Calculated properties

Task: estimate the HSE12 result for an AuSbS2(010) slab (P-1, no. 2) (thickness t = 11.6 Å).
Answer: computed band gap 1.7 eV

Task: estimate the HSE result for the (100) surface of GaAl3BAs5 (Imm2) (7.7 Å film).
Answer: computed band gap 1.2 eV

Task: estimate the HISS result for the (11-20) surface of Ga5NP3As (R3m) (3.8 Å film).
Answer: computed band gap 3.2 eV

Task: estimate the HSE03 result for the (0001) surface of MgCoO3 (R-3) (9.0 Å film).
Answer: computed band gap 2.1 eV

Q: What does evGW0@PBEsol give for Mg2MoWN4 (C2/m)?
A: The computed band gap is 1.4 eV.

Task: estimate the optB88-vdW result for PtCaO3 (P6322, no. 182).
Answer: computed band gap 2.1 eV

Q: What does HSE give for NiPd2Pt2Fe4 (C2/m, no. 12)?
A: The computed band gap is 0.0 eV.

Q: What does HSE give for the (10-10) surface of CaAg4ZnGa2 (R-3m) (3.9 Å film)?
A: The computed band gap is 0.0 eV.

Q: What does r²SCAN give for a Rb2HOBr(100) slab (P21/m, no. 11) (thickness t = 13.1 Å)?
A: The computed band gap is 3.7 eV.

Q: What does r²SCAN give for a MoTa2HfC3(11-20) slab (R3m, no. 160) (thickness t = 6.2 Å)?
A: The computed band gap is 0.0 eV.

Q: What does OFR2 give for BaGeP2 (I-42d, no. 122)?
A: The computed band gap is 0.7 eV.

Q: What does HSE give for a Cu2SrSi2(100) slab (I4/mmm, no. 139) (thickness t = 4.1 Å)?
A: The computed band gap is 0.0 eV.